{"formula": "Si(100)-(2×1):H with one H bonded to each Si of every dimer", "case": "band of the antisymmetric deformation of CH3 bonded to N (mixed with the antisymmetric deformation of CH3 bonded to C; the lower in wavenumber of 2 such; one mode per cell) at the reacting site after the step Si-H* + Hf(NEtMe)4 → Si-NEtMe* + HfH(NEtMe)3, 1.2 nm² supercell", "xc": "rev-vdW-DF2", "remark": "the product may have lower forms", "harmonic normal-mode frequency [1/cm]": 1422}